Computed values

[r²SCAN+rVV10] single Rh adatom at a close-packed step on vicinal Al(100) (remark: the adatom is metastable, as it's lower once it enters or rearranges the surface): d(Al)_min at the bottom of the step = 2.37 Å, magnitude of the Hirshfeld spin moment at the step's foot = 0.00 μB